DFT results

Calculations on rock-salt ScSb (001) (thickness t = 11.8 Å) with PBEsol yield a calculated bandgap energy of 0.00 eV.
Calculations on a nanosheet of Zr₂SnPtS₈ in No. 12 (number of layers: 2) with PBE+D3(BJ) yield a VBM depth below vacuum of 6.39 eV.